O-vacancy–2H complex near the interface of a SiO2 overlayer on the polar GaN faces, 0.7 Å into the amorphous SiO2 from interface 1, the Ga face, (0001), of GaN against SiO2 / DFT-r2SCAN (remark: one site in one model; not checked against measurements) / binding energy (positive if bound) relative to 2 separate atoms of interstitial H 3.9 Å into the amorphous SiO2 (Fermi level at the VBM of GaN): -3.11 eV / binding energy (positive if bound) relative to 2 separate atoms of interstitial H 3.9 Å into the amorphous SiO2 (Fermi level at mid-gap of GaN): -0.76 eV / binding energy (positive if bound) relative to 2 separate atoms of interstitial H 3.9 Å into the amorphous SiO2 (Fermi level at the CBM of GaN): 1.53 eV